DFT results

Within PBEsol, a neutral Sc vacancy in ScTaO4 in Cmmm (under -3% of biaxial strain in the (100) plane ({110} on the underlying tetragonal axes), 24-atom cell) is found to have a maximum local spin moment of 0.573 Bohr magnetons.